Simulation summary

We ran r2SCAN ΔSCF on HSE06 geometries on an O atom (bonded to 3 Si at 1.79 to 1.84 Å; 3.9 Å from the defect's centre; 4.8 Å into the amorphous SiO2 from the other interface) at an O vacancy (charge +2; 6.2 Å into the amorphous SiO2 from the interface) in a stack of monoclinic HfO2(001) on amorphous SiO2 (remark: atoms' shifts narrowly missed their lab check; one small model of the interface; includes a wider rearrangement of the stack; not converged with the cell's size) and found that its core-level O 1s binding-energy shift (relative to the same atom without the defect) is 2.40 eV.
When an O atom (neighbours Ga at 1.87 Å (which has 4 O), Zn at 2.06 Å (5 O), In at 2.15 Å (4 O), Zn at 2.34 Å (3 O); 2.36 Å from the defect) at an O vacancy with one H 2.9 Å away (charge -1; as H on metal; the missing O was bonded to 2 In and 2 Ga; the metals nearest to the vacant site are Zn at 0.9 Å, In at 2.2 Å, In at 2.4 Å, Ga at 2.6 Å and Zn at 3.4 Å) in amorphous indium gallium zinc oxide with an atomic ratio of In:Ga:Zn = 2:3:1 is calculated with HSE06 ΔSCF on r2SCAN geometries (remark: not checked against measurements; a learned potential made the glass; metals trap two of the electrons, and in HSE06 such forms are almost never as stable as charge +1; without the cell's charged background, about 0.2 eV higher per unit of positive charge), the core-level O 1s binding-energy shift (relative to its element's mean in the defect-free film) is 0.07 eV.
We ran r2SCAN ΔSCF on HSE06 geometries on an O atom (bonded to 1 Si at 1.63 Å, 1 Zr at 2.15 Å and 1 Hf at 2.24 Å; 2.8 Å from the defect's centre; at the interface) at an O vacancy (charge -2; 0.4 Å into the orthorhombic Hf0.5Zr0.5O2 from the interface) in a stack of orthorhombic-phase (100) Hf0.5Zr0.5O2 on top of a-SiO2 (remark: atoms' shifts narrowly missed their lab check; one small model of the interface; the alloy is an ordered stand-in) and found that its core-level O 1s binding-energy shift (relative to the mean line inside the orthorhombic Hf0.5Zr0.5O2 without the defect) is -0.11 eV.
We ran LAK ΔSCF on r2SCAN geometries on an O atom (of a hydroxyl; neighbours Ga at 1.93 Å (which has 4 O), Zn at 1.95 Å (4 O); H at 0.981 Å; 0.98 Å from the defect) at an O vacancy holding two H (charge +2; as one H on metal and a hydroxyl; the missing O was bonded to 2 Ga and 1 Zn; nearest metals Ga at 1.9 Å, Ga at 2.2 Å, Zn at 2.6 Å, Ga at 3.0 Å and Ga at 3.6 Å) in amorphous In-Ga-Zn oxide (In:Ga:Zn = 1:4:1) (remark: a learned potential made the glass; without the cell's charged background, about 0.2 eV higher per unit of positive charge) and found that its core-level O 1s binding-energy shift (relative to its element's mean in the defect-free film) is 1.97 eV.
When an O atom (neighbours Ga at 1.88 Å (which has 4 O), Zn at 1.97 Å (4 O), Zn at 2.04 Å (3 O), In at 2.13 Å (5 O); 2.62 Å from the defect) at an O vacancy holding one H (charge +1; as H on metal; the missing O was bonded to 1 Ga and 3 Zn; nearest metals Zn at 1.8 Å, Zn at 1.8 Å, Zn at 2.7 Å, Zn at 2.9 Å and Ga at 2.9 Å) in amorphous indium gallium zinc oxide with an atomic ratio of In:Ga:Zn = 1:3:6 is calculated with HSE06 ΔSCF on r2SCAN geometries (remark: not checked against measurements; a learned potential made the glass; includes a lasting rearrangement of the glass; without the cell's charged background, about 0.2 eV higher per unit of positive charge), the core-level O 1s binding-energy shift (relative to its element's mean in the defect-free film) is 0.90 eV.
We ran LAK ΔSCF on r2SCAN geometries on an O atom (of a hydroxyl; neighbours Ga at 2.07 Å (which has 5 O), Ga at 2.23 Å (6 O), In at 2.26 Å (6 O); H at 0.984 Å; 0.98 Å from the defect) at interstitial H (charge -1; as a hydroxyl; nearest metals Ga at 2.5 Å, In at 2.7 Å, Ga at 2.7 Å, In at 2.9 Å and Ga at 3.1 Å) in amorphous indium gallium zinc oxide with an atomic ratio of In:Ga:Zn = 3:1:1 (remark: a learned potential made the glass; it may ionize in a larger cell; metals trap two of the electrons, and in HSE06 such forms are almost never as stable as charge +1; includes a lasting rearrangement of the glass; without the cell's charged background, about 0.2 eV higher per unit of positive charge) and found that its core-level O 1s binding-energy shift (relative to its element's mean in the defect-free film) is 1.42 eV.
We ran HSE06 ΔSCF on r2SCAN geometries on an O atom (neighbours Ga at 1.88 Å (which has 4 O), Ga at 2.01 Å (5 O), In at 2.13 Å (5 O), In at 2.48 Å (5 O); 3.34 Å from the defect) at an O vacancy holding one H (charge +1; as H on metal; the missing O was bonded to 1 In, 1 Ga and 2 Zn; nearest metals In at 2.0 Å, Zn at 2.1 Å, Zn at 2.3 Å, Ga at 2.5 Å and In at 3.6 Å) in amorphous indium gallium zinc oxide with an atomic ratio of In:Ga:Zn = 3:2:1 (remark: not checked against measurements; a learned potential made the glass; includes a lasting rearrangement of the glass; without the cell's charged background, about 0.2 eV higher per unit of positive charge) and found that its core-level O 1s binding-energy shift (relative to its element's mean in the defect-free film) is 0.94 eV.
When an O atom (bonded to H and C, and to Al of the surface; donating 2 H bonds to O) of intact adsorbed acetylacetone (enol) on bare alpha-Al2O3 (1-102) (coverage 0.82 per nm²) is calculated with HSE06 ΔSCF on r2SCAN+rVV10 geometries (remark: not checked against measurements; at best metastable, as a reacted form is lower), the core-level O 1s binding-energy shift (relative to O bonded to H and C in gaseous Hacac) is 1.31 eV.
When a Mg-on-Ga substitution next to a Ge-on-Ga substitution (Mg_Ga–Ge_Ga) in β-Ga2O3 (C2/m, monoclinic) (charge 0, on the Ga site with 4 O at 1.84 to 1.87 Å and the Ga site with 6 O at 1.94 to 2.07 Å, atom: O with 1 Ge at 1.74 Å, 1 Ga at 1.98 Å and 1 Mg at 2.08 Å, 1.7 Å from the defect) is calculated with HSE06 ΔSCF on r2SCAN geometries (remark: such values missed their lab check), the core-level O 1s binding-energy shift (relative to the same site in the perfect crystal) is 0.36 eV and the core-level O 1s binding-energy shift (relative to the mean over O's sites in the perfect crystal) is 0.13 eV.
We ran r2SCAN ΔSCF on an O atom (of a hydroxyl; neighbours Zn at 1.91 Å (which has 4 O), Ga at 2.03 Å (5 O); H at 0.974 Å; 0.97 Å from the defect) at interstitial H (charge +1; as a hydroxyl; nearest metals Zn at 2.4 Å, Zn at 2.5 Å, Ga at 2.6 Å, Zn at 2.7 Å and Ga at 3.0 Å) in amorphous Ga-Zn oxide (Ga:Zn = 2:1) (remark: a learned potential made the glass; includes a lasting rearrangement of the glass; without the cell's charged background, about 0.2 eV higher per unit of positive charge) and found that its core-level O 1s binding-energy shift (relative to its element's mean in the defect-free film) is 0.92 eV.
When an O atom (bonded to C) of gaseous isocyanic acid (HNCO) (isolated molecule) is calculated with all-electron r2SCAN ΔSCF on r2SCAN+rVV10 geometries, the core-level O 1s binding-energy shift (relative to O bonded to 2 H in gaseous H2O) is 0.40 eV.
We ran HSE06 ΔSCF on r2SCAN geometries on the Al vacancy next to a Mg-on-Al substitution (V_Al–Mg_Al) in rhombohedral perovskite LaAlO3 (charge -2, atom: O with 1 O at 1.49 Å, 1 Al at 2.09 Å and 4 La at 2.59 to 2.82 Å, 1.8 Å from the defect) (remark: such values missed their lab check) and found that its core-level O 1s binding-energy shift (relative to the perfect crystal) is 2.02 eV.
When an O atom (bonded to 2 Hf at 2.08 Å and 2 Mo at 2.27 to 2.41 Å; 2.4 Å from the defect's centre; 1.9 Å into the monoclinic HfO2(010) from the electrode's outer plane) at an O vacancy (4.3 Å into the monoclinic HfO2(010) from the electrode's outer plane) in a stack of Mo(110)–monoclinic HfO2(010)–Mo(110) junction with O added at an areal density of 5.6 nm⁻² is calculated with PBEsol ΔSCF on r2SCAN geometries (remark: atoms' shifts narrowly missed their lab check; one small model of the interface; a lower structure may be missing), the core-level O 1s binding-energy shift (relative to the same atom without the defect) is -0.02 eV, the initial-state part of the O 1s shift (relative to the same atom without the defect) is 0.03 eV and the final-state (screening) part of the O 1s shift (relative to the same atom without the defect) is -0.05 eV.
When an O atom (bonded to 1 Sn at 2.07 Å and 3 In at 2.11 to 2.35 Å; bonded to the added Sn; 3.3 Å into the amorphous InGaZnO4 from the interface) at Sn on Ga's site (charge +1; 3.3 Å into the amorphous InGaZnO4 from the interface) in a stack of a-HfO2-coated a-InGaZnO4 is calculated with PBEsol ΔSCF on HSE06 geometries (remark: atoms' shifts narrowly missed their lab check; one small model of the interface; includes a wider rearrangement of the stack), the core-level O 1s binding-energy shift (relative to the mean line inside the amorphous InGaZnO4 without the defect) is 0.32 eV, the initial-state part of the O 1s shift (relative to the mean line inside the amorphous InGaZnO4 without the defect) is 0.46 eV and the final-state (screening) part of the O 1s shift (relative to the mean line inside the amorphous InGaZnO4 without the defect) is -0.14 eV.
When an O atom (neighbours Zn at 1.98 Å (which has 4 O), Zn at 2.02 Å (4 O), In at 2.17 Å (5 O), In at 2.37 Å (6 O)) in indium zinc oxide (amorphous, 1 In per 3 Zn) (defect-free, quenched sample 6) is calculated with r2SCAN ΔSCF (remark: not checked against measurements; a learned potential made the glass), the core-level O 1s binding-energy shift (relative to its element's mean in the defect-free film) is 0.31 eV.
When an added O atom (bonded to 4 Ga at 1.98 to 2.22 Å; 1.4 Å into the GaN from the interface at the Ga face (0001) of GaN) at an N vacancy with added O (charge 0; spin moment 1 μB; 1.4 Å into the GaN from the interface at the Ga face (0001) of GaN) in a stack of SiO2/GaN (polar faces) is calculated with r2SCAN ΔSCF on HSE06 geometries (remark: atoms' shifts narrowly missed their lab check; one small model of the interface; the mean of any spin-split line; includes this model's interface dipole), the core-level O 1s binding-energy shift (relative to the mean line inside the amorphous SiO2 without the defect) is -0.24 eV.